Calculated properties

Q: What does DFT-PBEsol give for CoPd3GeSi3 (Pm)?
A: The shortest distance from Ge to its first shell of neighbours is 2.385 Å and the longest distance from Ge to its first shell of neighbours is 2.543 Å.

Q: What does HSEsol give for TiSiC2 (P3m1, trigonal) (P3m1 order with 38% unlike pairs) (remark: doubtful: it includes the strain energy of another functional's geometry)?
A: The energy relative to the P63mc order is -4.745 meV/atom.

Q: What does DFT-PBEsol give for L10 NiFe (P4/mmm, tetragonal) (+3% biaxial strain in the (100) plane) (remark: without LO-TO splitting)?
A: The top optical phonon is 266 cm-1.

Task: estimate the DFT-PBEsol result for naquite (iron monosilicide) (-1% biaxial strain in the (111) plane).
Answer: volume 10.7 Å³/atom

Q: What does AM05 give for strontiofluorite (strontium difluoride) (-1.2% biaxial strain in the (110) plane)?
A: The energy relative to the unstrained cell is 1.790 meV/atom and the mean in-plane stress, positive in tension is -1.464 GPa.

Task: estimate the DFT-PBEsol result for tin silicide (Sn5Si7) (P3m1, trigonal).
Answer: volume 25.6 Å³/atom

Q: What does PBE+D3(BJ) give for LiNbNCl (P-6m2, hexagonal) (+1.6% biaxial strain in the (0001) plane)?
A: The lattice constant a is 3.107 Å, the lattice constant c is 12.48 Å, the density is 4.752 g/cm³, the mean distance to the nearest neighbour is 2.251 Å, the shortest distance from Cl to its first shell of neighbours is 2.573 Å and the longest distance from Cl to its first shell of neighbours is 2.573 Å.

Q: What does DFT-PBEsol give for tetragonal diplatinum silicide (+1.2% uniaxial strain along [100])?
A: The computed band gap is 0.00 eV.